Simulation summary

YInN₂ (No. 164), at a pressure of 6 GPa / PBEsol / volume change: -3.197 %
Ga₅Te₃S₂ (No. 139), at a pressure of 1 GPa / PBE+D3(BJ) / volume change: -1.860 %
NbZr3O8 (P-4m2), at 3 GPa / PBEsol / volume change: -1.484 %
BiRu2AsO6 (R3), at 12 GPa / PBEsol / volume change: -7.572 %
Pb₂CGe (No. 156), at a pressure of 1 GPa / rev-vdW-DF2 / volume change: -2.033 %
AgCoO₂ (No. 123), at a pressure of 4 GPa / PBE (remark: not the ground state) / volume change: -3.496 %
MoP (P-6m2), at 2.5 GPa / PBE / volume change: -1.126 %
Sn₂Si₄C₃Ge₃ (No. 156), at a pressure of 2 GPa / rev-vdW-DF2 / volume change: -2.638 %